Compound; Symmetry; Case; Method; Result; lab value
příbramite (CuSbSe2); #62; -; r2SCAN+rVV10; "density 6.06 g/cm³; energy above competing phases -8 meV/atom; cohesive energy 3.33 eV/atom"; -
La2AlGe2; C2/c; -; r2SCAN+rVV10; "density 6.16 g/cm³; energy above competing phases 55 meV/atom; cohesive energy 4.88 eV/atom; states at Fermi level 0.48 per eV per atom"; -
CuIn3Sb2Te2; #115; -; DFT (PBEsol); "density 5.87 g/cm³; energy above competing phases 26 meV/atom; states at Fermi level 0.00 per eV per atom"; -
CuMnCl3 (copper manganese chloride); #148; -; r2SCAN+U+rVV10; "density 3.58 g/cm³; energy above competing phases 18 meV/atom"; -
Y3ScO6 (yttrium scandium oxide); #206; -; DFT (r2SCAN); "density 4.79 g/cm³; energy above competing phases 29 meV/atom; cohesive energy 7.19 eV/atom"; -
Sc3ZrON3; #217; no spin; DFT (r2SCAN); "density 5.16 g/cm³; cohesive energy 6.75 eV/atom; states at Fermi level 0.191 per eV per atom"; -
Zr2MoO6; P-1; -; r2SCAN+U; "density 6.08 g/cm³; energy above competing phases 74 meV/atom"; -
Hf2Ti3Ge4; P21/c; -; r2SCAN+rVV10; "density 8.78 g/cm³; energy above competing phases -60 meV/atom; cohesive energy 5.78 eV/atom; states at Fermi level 0.60 per eV per atom"; -
Sc2PtGe (scandium platinum germanide); #225; -; DFT (r2SCAN); "density 8.09 g/cm³; energy above competing phases 166 meV/atom; cohesive energy 5.37 eV/atom; states at Fermi level 0.48 per eV per atom"; -
MoBe8Sn4Si3As16; #82; -; DFT (r2SCAN); "density 4.81 g/cm³; energy above competing phases 69 meV/atom; cohesive energy 3.60 eV/atom"; -
Sr5Mo2N7 (strontium molybdenum nitride); #2; -; DFT (r2SCAN); "density 4.84 g/cm³; energy above competing phases -12 meV/atom; cohesive energy 4.94 eV/atom"; -
MoIn31P32; Cmm2; -; r2SCAN+rVV10; "density 4.75 g/cm³; cohesive energy 3.47 eV/atom"; -
HfMnSi (hafnium manganese silicide); #62; -; DFT (r2SCAN); "density 9.27 g/cm³; energy above competing phases -89 meV/atom; cohesive energy 5.50 eV/atom; states at Fermi level 0.24 per eV per atom"; -
YAlC (yttrium aluminum carbide); #63; -; r2SCAN+D4; "density 3.99 g/cm³; energy above competing phases 195 meV/atom; states at Fermi level 0.19 per eV per atom"; -
HgAl2S4; Fd-3m; -; DFT (r2SCAN); "density 4.63 g/cm³; energy above competing phases 19 meV/atom; cohesive energy 3.75 eV/atom"; density = 4.68 g/cm³ (spinel, metastable high-pressure phase, X-ray density)
Tb4Bi3Te; I4/mmm; -; r2SCAN+rVV10; "density 9.44 g/cm³; energy above competing phases -1 meV/atom; states at Fermi level 0.25 per eV per atom"; -
TaNb2Te6 (tantalum niobium telluride); #12; -; optB86b-vdW; "density 7.97 g/cm³; energy above competing phases 7 meV/atom; states at Fermi level 0.37 per eV per atom"; -
Bi2Si2O7; #12; -; DFT (r2SCAN); "density 6.36 g/cm³; energy above competing phases 52 meV/atom; cohesive energy 5.29 eV/atom"; -
BiSe2 (bismuth selenide); #14; no spin; DFT (r2SCAN); "density 7.27 g/cm³; cohesive energy 2.73 eV/atom"; -
AgSbTeO6; Imma; -; DFT (r2SCAN); "density 5.70 g/cm³; energy above competing phases 17 meV/atom; cohesive energy 3.81 eV/atom"; -
MnP-type FeP; -; -; DFT (r2SCAN); "density 6.36 g/cm³; cohesive energy 4.47 eV/atom; states at Fermi level 0.10 per eV per atom"; density = 6.07 g/cm³ (MnP type, 298 K)
intermetallic GdNi2Ga; #51; -; r2SCAN+rVV10; "density 8.92 g/cm³; energy above competing phases 1 meV/atom; cohesive energy 4.82 eV/atom; states at Fermi level 0.49 per eV per atom"; -
wurtzstannite Cu2HgGeS4; -; -; DFT (r2SCAN); "density 5.51 g/cm³; energy above competing phases 1 meV/atom; cohesive energy 3.37 eV/atom"; density = 5.5185 g/cm³ (high-temperature orthorhombic, calculated from X-ray cell)
intermetallic NpPd8; #139; -; DFT (r2SCAN); "density 12.52 g/cm³; energy above competing phases -24 meV/atom; cohesive energy 4.51 eV/atom; states at Fermi level 0.62 per eV per atom"; -
γ-B; -; -; r2SCAN+rVV10; "density 2.58 g/cm³; energy above competing phases 26 meV/atom; cohesive energy 6.28 eV/atom"; "density = 2.52 g/cm³ (γ (orthorhombic)); B (rhombohedral, R-3m): cohesive energy = 5.81 eV per atom"
Ca7InV8O16; C2; -; hybrid DFT (HSE06); "density 4.68 g/cm³; energy above competing phases 118 meV/atom"; -
Mg3Hg2Se5 (magnesium mercury selenide); #5; -; r2SCAN+rVV10; "density 5.32 g/cm³; energy above competing phases 34 meV/atom; cohesive energy 3.00 eV/atom"; -
SrAl2O4; R-3m; -; DFT (r2SCAN); "density 2.38 g/cm³; energy above competing phases 134 meV/atom; cohesive energy 6.10 eV/atom"; -
Sc35IrSb18P18; #156; -; DFT (r2SCAN); "density 4.78 g/cm³; energy above competing phases 50 meV/atom; cohesive energy 4.88 eV/atom; states at Fermi level 0.25 per eV per atom"; -
Tb16WP15 (terbium tungsten phosphide); #229; -; DFT (PBEsol); "density 7.39 g/cm³; energy above competing phases 172 meV/atom; states at Fermi level 0.21 per eV per atom"; -
Hf3As2; Pnma; -; DFT (r2SCAN); "density 11.80 g/cm³; energy above competing phases -14 meV/atom; cohesive energy 6.04 eV/atom; states at Fermi level 0.42 per eV per atom"; -
C2N2; #61; -; r2SCAN+rVV10; "density 1.35 g/cm³; energy above competing phases 748 meV/atom; cohesive energy 5.52 eV/atom"; -